DFT results

PET-MAD-S 1.6 (machine-learned potential) predicts that rhombohedral InAlCTe (R3m, #160) has a lowest zone-center optical phonon frequency (negative if imaginary) of 76.62 cm^-1.
PET-OMat-S (machine-learned potential) gives orthorhombic Ba$_{2}$AlSb (Amm2, #38) a lowest zone-center optical phonon frequency (negative if imaginary) of 66.90 cm^-1.
PET-OMat-S (machine-learned potential) gives rhombohedral MgZn$_{4}$S$_{5}$ (R3m, #160) a lowest zone-center optical phonon frequency (negative if imaginary) of 45.46 cm^-1.
MACE-MPA-0 (machine-learned potential) predicts that rhombohedral HfZrCO (R3m, #160) has a lowest zone-center optical phonon frequency (negative if imaginary) of 113.3 cm^-1.
MACE-MPA-0 (machine-learned potential) predicts that monoclinic Ga$_{2}$Al$_{2}$GeO$_{8}$ (C2/m, #12) has a lowest zone-center optical phonon frequency (negative if imaginary) of 109.9 cm^-1.
EAM (force field) gives orthorhombic Fe$_{2}$CoPd (Cmcm, #63) a lowest zone-center optical phonon frequency (negative if imaginary) of 79.99 cm^-1.
PET-OMat-S (machine-learned potential) gives monoclinic WMoGe$_{2}$Si$_{2}$ (Cm, #8) a lowest zone-center optical phonon frequency (negative if imaginary) of 133.9 cm^-1.
EAM (force field) predicts that Ti2Mo5 (C2/m) has a lowest zone-center optical phonon frequency (negative if imaginary) of 133.8 cm^-1.
PET-OMAD-S+D3(BJ) (machine-learned potential) predicts that orthorhombic In$_{2}$AlAs$_{2}$Sb (Imm2, #44) has a lowest zone-center optical phonon frequency (negative if imaginary) of 44.32 cm^-1.
MACE-MPA-0 (machine-learned potential) predicts that CrTiHfN3 (I4mm) has a lowest zone-center optical phonon frequency (negative if imaginary) of 110.9 cm^-1.
GGA-PBEsol gives tetragonal In$_{5}$P$_{3}$Sb$_{2}$ (I$\bar{4}$m2, #119) a lowest zone-center optical phonon frequency (negative if imaginary) of 33.76 cm^-1.
GGA-PBEsol predicts that Ta2AsP (P-6m2) has a lowest zone-center optical phonon frequency (negative if imaginary) of 154.6 cm^-1.
SevenNet-0+D3(BJ) (machine-learned potential) gives Ga4AlAs5 (Cm) a lowest zone-center optical phonon frequency (negative if imaginary) of 40.50 cm^-1.
PET-OMat-S (machine-learned potential) predicts that orthorhombic PdNiAg$_{2}$ (Pmmm, #47) has a lowest zone-center optical phonon frequency (negative if imaginary) of 81.70 cm^-1.
GGA-PBEsol predicts that trigonal Hf$_{2}$TiCN$_{2}$ (P3m1, #156) has a lowest zone-center optical phonon frequency (negative if imaginary) of 105.5 cm^-1.
SevenNet-0 (machine-learned potential) gives orthorhombic Sr$_{3}$Fe$_{2}$O$_{5}$ (Immm, #71) a lowest zone-center optical phonon frequency (negative if imaginary) of 56.54 cm^-1.